Computed values

r²SCAN + a wind-force scattering model run on palladium silicide [No. 189], single Pd self-diffusion hop by the vacancy mechanism, initial site 3f (Pd), final site 3g (Pd), separation 2.82 Å, jump vector (-0.34, 0, 0.5) in units of the lattice vectors (remark: this method missed its lab check; the crystal distorts easily, so it may depend on the cell; its sign is often wrong in transition metals) finished: electron-wind coefficient K = Z*_wind ρ for current along the jump (negative for a push along the electron flow) = -198 μΩ-cm, K (= ρ·Z_wind, j ∥ c, negative along the electron flow) = -133 μΩ-cm, K (Z_wind × ρ, electron wind), j ⊥ c, negative in the direction of electron flow = -239 μΩ-cm
RPBE + a wind-force scattering model run on pentatitanium trisilicide [No. 193], single Ti self-diffusion hop by the vacancy mechanism, Ti(6g) → equivalent site, jump length 3.22 Å, fractional displacement (-0.25, 0.25, 0) (remark: the same calculation in r2SCAN missed its lab check; may be far off, as the crystal has few carriers; rough, as the atom's moment jumps along the path; not relaxed in its magnetic state; its sign is often wrong in transition metals) finished: electron-wind coefficient K = Z*_wind ρ for current along the jump (negative for a push along the electron flow) = 610 μΩ-cm
r²SCAN + a wind-force scattering model run on silver [No. 225], Zr solute–vacancy exchange jump into a neighboring Ag site, d = 2.9 Å, Δ(x, y, z) = (0, 0.5, 0.5) in fractional coordinates (remark: this method missed its lab check; may depend on the cell's size) finished: electron-wind coefficient K = Z*_wind ρ for current along the jump (negative for a push along the electron flow) = -617 μΩ-cm
LAK + a wind-force scattering model run on molybdenum [No. 229], Zn solute–vacancy exchange jump into a neighboring Mo site, d = 2.73 Å, Δ(x, y, z) = (0.5, 0.5, 0.5) in fractional coordinates (remark: the same calculation in r2SCAN missed its lab check; the calculated sign isn't robust; its sign is often wrong in transition metals) finished: electron-wind coefficient K = Z*_wind ρ for current along the jump (negative for a push along the electron flow) = 6 μΩ-cm
RPBE + a wind-force scattering model run on iridium [No. 225], Cr solute–vacancy exchange jump into a neighboring Ir site, d = 2.72 Å, Δ(x, y, z) = (0, 0.5, 0.5) in fractional coordinates (remark: the same calculation in r2SCAN missed its lab check; the calculated sign isn't robust; its sign is often wrong in transition metals) finished: electron-wind coefficient K = Z*_wind ρ for current along the jump (negative for a push along the electron flow) = 25 μΩ-cm
r²SCAN + a wind-force scattering model run on CuAl [No. 12], single Cu self-diffusion hop by the vacancy mechanism, 2.54 Å hop from Wyckoff site 2a to the Wyckoff 4i site of Cu with shortest bond 2.38 Å (to Al), jump vector (0.26, 0, 0.24) in fractional coordinates, cell angle β = 125° (remark: this method missed its lab check) finished: electron-wind coefficient K = Z*_wind ρ for current along the jump (negative for a push along the electron flow) = -92 μΩ-cm
RPBE + a wind-force scattering model run on Al2Ti [No. 65], single Al self-diffusion hop by the vacancy mechanism, 2.86 Å hop from Al 2d to Al 4j, jump vector (0.5, -0.17, 0) in fractional coordinates, a < b (remark: the same calculation in r2SCAN missed its lab check; the scattering model may not suit this case; its sign is often wrong in transition metals) finished: electron-wind coefficient K = Z*_wind ρ for current along the jump (negative for a push along the electron flow) = -62 μΩ-cm
RPBE + a wind-force scattering model run on HfAl [No. 63], single Hf self-diffusion hop by the vacancy mechanism, d = 4.27 Å, Δ(x, y, z) = (0, 0, 1) in fractional coordinates (remark: the same calculation in r2SCAN missed its lab check; another atom leaves its site on the way; its sign is often wrong in transition metals) finished: electron-wind coefficient K = Z*_wind ρ for current along the jump (negative for a push along the electron flow) = -397 μΩ-cm
RPBE + a wind-force scattering model run on CuAl2 [I4/mcm], jump of one host Cu atom into a neighboring Cu vacancy, 4.24 Å jump with fractional vector -0.5, -0.5, 0 (remark: the same calculation in r2SCAN missed its lab check; the jump passes through an intermediate minimum) finished: electron-wind coefficient K = Z*_wind ρ for current along the jump (negative for a push along the electron flow) = -99 μΩ-cm
r²SCAN + a wind-force scattering model run on ruthenium [No. 194], Nb solute–vacancy exchange jump into a neighboring Ru site, d = 2.64 Å, Δ(x, y, z) = (0.33, 0.67, 0.5) in fractional coordinates (remark: this method missed its lab check; its sign is often wrong in transition metals) finished: electron-wind coefficient K = Z*_wind ρ for current along the jump (negative for a push along the electron flow) = 117 μΩ-cm, K (= ρ·Z_wind, j ∥ c, negative along the electron flow) = 108 μΩ-cm, K (Z_wind × ρ, electron wind), j ⊥ c, negative in the direction of electron flow = 134 μΩ-cm
r²SCAN + a wind-force scattering model run on yttrium monosilicide [No. 63], single Y self-diffusion hop by the vacancy mechanism, d = 3.54 Å, Δ(x, y, z) = (0, 0.28, -0.5) in fractional coordinates (remark: this method missed its lab check; its sign is often wrong in transition metals) finished: electron-wind coefficient K = Z*_wind ρ for current along the jump (negative for a push along the electron flow) = -98 μΩ-cm, effective wind charge number times resistivity, K, current along the b axis (negative if the atom is pushed with the electrons) = -219 μΩ-cm, K (= ρ·Z_wind, j ∥ c, negative along the electron flow) = 191 μΩ-cm
LAK + a wind-force scattering model run on titanium disilicide [No. 70], single Ti self-diffusion hop by the vacancy mechanism, jump length 3.19 Å, fractional displacement (0.25, 0.25, -0.25), axes set so that a < b < c (remark: the same calculation in r2SCAN missed its lab check; its sign is often wrong in transition metals) finished: electron-wind coefficient K = Z*_wind ρ for current along the jump (negative for a push along the electron flow) = -397 μΩ-cm
LAK + a wind-force scattering model run on Nb [Im-3m], jump of one solute Hf atom into a neighboring Nb vacancy, 2.86 Å jump with fractional vector 0.5, 0.5, 0.5 (remark: the same calculation in r2SCAN missed its lab check; its sign is often wrong in transition metals) finished: electron-wind coefficient K = Z*_wind ρ for current along the jump (negative for a push along the electron flow) = 81 μΩ-cm
LAK + a wind-force scattering model run on pentamolybdenum trisilicide [No. 140], single Mo self-diffusion hop by the vacancy mechanism, Mo(16k) → Mo(4b) hop, distance 3.02 Å, jump vector (0.28, 0.08, 0.25) in fractional coordinates (remark: the same calculation in r2SCAN missed its lab check; the calculated sign isn't robust; its sign is often wrong in transition metals) finished: electron-wind coefficient K = Z*_wind ρ for current along the jump (negative for a push along the electron flow) = 80 μΩ-cm
RPBE + a wind-force scattering model run on zirconium disilicide [No. 63], single Si self-diffusion hop by the vacancy mechanism, 2.39 Å hop between symmetry-equivalent Si sites (Wyckoff 4c, shortest bond Si–Si 2.39 Å), jump vector (0, -0.1, -0.5) in fractional coordinates (remark: the same calculation in r2SCAN missed its lab check; the calculated sign isn't robust; its sign is often wrong in transition metals) finished: electron-wind coefficient K = Z*_wind ρ for current along the jump (negative for a push along the electron flow) = -21 μΩ-cm
PBEsol + a wind-force scattering model run on ZrAl [No. 63], single Zr self-diffusion hop by the vacancy mechanism, d = 4.08 Å, Δ(x, y, z) = (0, 0.32, 0.5) in fractional coordinates (remark: the same calculation in r2SCAN missed its lab check; its sign is often wrong in transition metals) finished: electron-wind coefficient K = Z*_wind ρ for current along the jump (negative for a push along the electron flow) = -171 μΩ-cm
LAK + a wind-force scattering model run on zirconium trialuminide [No. 139], single Zr self-diffusion hop by the vacancy mechanism, D0_23 structure, jump vector (0, -1, 0) in fractional coordinates, jump length 4 Å (remark: the same calculation in r2SCAN missed its lab check; may depend on the cell's size; the crystal distorts easily, so it may depend on the cell; another atom leaves its site on the way; its sign is often wrong in transition metals; the jump passes through an intermediate minimum) finished: electron-wind coefficient K = Z*_wind ρ for current along the jump (negative for a push along the electron flow) = -315 μΩ-cm
LAK + a wind-force scattering model run on Cu [Fm-3m], jump of one solute Hf atom into a neighboring Cu vacancy, 2.53 Å jump with fractional vector 0, 0.5, 0.5 (remark: the same calculation in r2SCAN missed its lab check; may depend on the cell's size) finished: electron-wind coefficient K = Z*_wind ρ for current along the jump (negative for a push along the electron flow) = -190 μΩ-cm
r²SCAN + a wind-force scattering model run on rhodium metal [No. 225], Ti solute–vacancy exchange jump into a neighboring Rh site, d = 2.69 Å, Δ(x, y, z) = (0, 0.5, 0.5) in fractional coordinates (remark: this method missed its lab check; its sign is often wrong in transition metals) finished: electron-wind coefficient K = Z*_wind ρ for current along the jump (negative for a push along the electron flow) = 74 μΩ-cm
LAK + a wind-force scattering model run on tantalum disilicide [No. 180], single Si self-diffusion hop by the vacancy mechanism, d = 2.62 Å, Δ(x, y, z) = (0.32, 0.63, 0) in fractional coordinates (remark: the same calculation in r2SCAN missed its lab check; the calculated sign isn't robust; its sign is often wrong in transition metals) finished: electron-wind coefficient K = Z*_wind ρ for current along the jump (negative for a push along the electron flow) = 8 μΩ-cm
RPBE + a wind-force scattering model run on Al2La [Fd-3m], jump of one host La atom into a neighboring La vacancy, 3.52 Å jump with fractional vector 0.25, 0.25, 0.25 (remark: the same calculation in r2SCAN missed its lab check; may not be converged; its sign is often wrong in transition metals) finished: electron-wind coefficient K = Z*_wind ρ for current along the jump (negative for a push along the electron flow) = -174 μΩ-cm
r²SCAN + a wind-force scattering model run on tantalum [No. 229], Ti solute–vacancy exchange jump into a neighboring Ta site, d = 2.86 Å, Δ(x, y, z) = (0.5, 0.5, 0.5) in fractional coordinates (remark: this method missed its lab check; its sign is often wrong in transition metals) finished: electron-wind coefficient K = Z*_wind ρ for current along the jump (negative for a push along the electron flow) = 55 μΩ-cm
LAK + a wind-force scattering model run on AuAl [P21/m], jump of one host Au atom into a neighboring Au vacancy, 2.96 Å jump with fractional vector 0.38, -0.5, 0.04, from the 2e Au site whose nearest neighbor is Al at 2.61 Å to an equivalent one, cell with β = 92° (remark: the same calculation in r2SCAN missed its lab check) finished: electron-wind coefficient K = Z*_wind ρ for current along the jump (negative for a push along the electron flow) = -265 μΩ-cm
PBEsol + a wind-force scattering model run on zirconium monosilicide [No. 63], single Si self-diffusion hop by the vacancy mechanism, d = 3.77 Å, Δ(x, y, z) = (-1, 0, 0) in fractional coordinates (remark: the same calculation in r2SCAN missed its lab check; its sign is often wrong in transition metals) finished: electron-wind coefficient K = Z*_wind ρ for current along the jump (negative for a push along the electron flow) = 64 μΩ-cm
PBEsol + a wind-force scattering model run on MoSi2 [I4/mmm], jump of one host Si atom into a neighboring Si vacancy, 2.58 Å jump with fractional vector 0, 0, 0.33 (remark: the same calculation in r2SCAN missed its lab check; the scattering model may not suit this case; may be far off, as the crystal has few carriers; its sign is often wrong in transition metals) finished: electron-wind coefficient K = Z*_wind ρ for current along the jump (negative for a push along the electron flow) = 28 μΩ-cm
r²SCAN + a wind-force scattering model run on Al5W [No. 182], single Al self-diffusion hop by the vacancy mechanism, Al(6g) → equivalent site, jump length 2.79 Å, fractional displacement (0.33, 0.66, 0) (remark: this method missed its lab check; the scattering model may not suit this case; its sign is often wrong in transition metals) finished: electron-wind coefficient K = Z*_wind ρ for current along the jump (negative for a push along the electron flow) = -32 μΩ-cm
RPBE + a wind-force scattering model run on gold [No. 225], Mo solute–vacancy exchange jump into a neighboring Au site, d = 2.92 Å, Δ(x, y, z) = (0, 0.5, 0.5) in fractional coordinates (remark: the same calculation in r2SCAN missed its lab check; the functionals differ widely; not relaxed in its magnetic state; may depend on the cell's size) finished: electron-wind coefficient K = Z*_wind ρ for current along the jump (negative for a push along the electron flow) = -340 μΩ-cm
PBEsol + a wind-force scattering model run on Al3Y [P63/mmc], jump of one host Y atom into a neighboring Y vacancy, 4.29 Å jump with fractional vector 0.33, 0.67, 0.5 (remark: the same calculation in r2SCAN missed its lab check; may depend on the cell's size; its sign is often wrong in transition metals) finished: electron-wind coefficient K = Z*_wind ρ for current along the jump (negative for a push along the electron flow) = -285 μΩ-cm
LAK + a wind-force scattering model run on Al8Mo3 [No. 12], single Mo self-diffusion hop by the vacancy mechanism, Mo(4i) → equivalent site, d = 3.63 Å, fractional (Δx, Δy, Δz) = (0, -1, 0), cell angle β = 101° (remark: the same calculation in r2SCAN missed its lab check; the scattering model may not suit this case; may be far off, as the crystal has few carriers; the calculated sign isn't robust; its sign is often wrong in transition metals) finished: electron-wind coefficient K = Z*_wind ρ for current along the jump (negative for a push along the electron flow) = 1799 μΩ-cm
r²SCAN + a wind-force scattering model run on ditantalum silicide [No. 140], single Ta self-diffusion hop by the vacancy mechanism, d = 3.23 Å, Δ(x, y, z) = (0, -0.33, 0.5) in fractional coordinates (remark: this method missed its lab check; its sign is often wrong in transition metals) finished: electron-wind coefficient K = Z*_wind ρ for current along the jump (negative for a push along the electron flow) = -97 μΩ-cm, K (= ρ·Z_wind, j ∥ c, negative along the electron flow) = -218 μΩ-cm, K (Z_wind × ρ, electron wind), j ⊥ c, negative in the direction of electron flow = 92 μΩ-cm
LAK + a wind-force scattering model run on pentatungsten trisilicide [No. 140], single W self-diffusion hop by the vacancy mechanism, W(16k) → W(4b) hop, distance 3.02 Å, jump vector (0.08, 0.28, -0.25) in fractional coordinates (remark: the same calculation in r2SCAN missed its lab check; its sign is often wrong in transition metals) finished: electron-wind coefficient K = Z*_wind ρ for current along the jump (negative for a push along the electron flow) = -112 μΩ-cm
PBEsol + a wind-force scattering model run on nickel disilicide [No. 225], single Si self-diffusion hop by the vacancy mechanism, d = 2.69 Å, Δ(x, y, z) = (0, 0, 0.5) in fractional coordinates (remark: the same calculation in r2SCAN missed its lab check; the real crystal may never be dilute in its defects; its sign is often wrong in transition metals) finished: electron-wind coefficient K = Z*_wind ρ for current along the jump (negative for a push along the electron flow) = -62 μΩ-cm